Task: estimate the MACE-MPA-0 (machine-learned potential) result for trigonal Sc₃Ga₅BAl₃N₁₂ (P31m).
Answer: formation energy from the elements -0.98 eV/atom

Task: estimate the GGA-PBE result for rhombohedral Pt₂Ti₂GeSi (R3m) (remark: doubtful: it includes the strain energy of another functional's geometry).
Answer: formation energy from the elements -0.91 eV/atom

Task: estimate the DFT-LDA result for Rh2CdPbGe2 (Cm).
Answer: formation energy from the elements -0.17 eV/atom

Q: What does LAK give for Au4CuAgSn6 (P3m1) (remark: doubtful: it includes the strain energy of another functional's geometry)?
A: The formation energy from the elements is 0.07 eV/atom.

Task: estimate the revPBE result for an isolated sheet of Pt₂Sn₂Se₇S (remark: doubtful: it includes the strain energy of another functional's geometry).
Answer: formation energy from the elements -0.33 eV/atom

Q: What does RPBE give for monoclinic LuY₃O₃S₃ (Pm) (remark: doubtful: it includes the strain energy of another functional's geometry)?
A: The formation energy from the elements is -2.72 eV/atom.

Q: What does PET-MAD-S 1.6 (machine-learned potential) give for orthorhombic lead difluoride?
A: The formation energy from the elements is -2.59 eV/atom.
As measured, PbF2 (Pnma) has a formation enthalpy of -664 kJ/mol (orthorhombic).

Q: What does GGA-PBE give for tetragonal cobalt nickel silicide (CoNiSi₄) (P4/mmm)?
A: The formation energy from the elements is -0.43 eV/atom.

Task: estimate the MS2 result for chalcopyrite lithium selenogallate (remark: doubtful: it includes the strain energy of another functional's geometry).
Answer: formation energy from the elements -0.96 eV/atom

Q: What does r²SCAN give for orthorhombic scandium gallium nitride (Sc₂GaN₃) (Cmc2₁)?
A: The formation energy from the elements is -1.48 eV/atom.

Q: What does GGA-PBE give for WVN2 (P-3m1)?
A: The formation energy from the elements is -0.67 eV/atom.

Task: estimate the DFT-LDA result for monoclinic intermetallic TiTaAl₄ (P2/m).
Answer: formation energy from the elements -0.36 eV/atom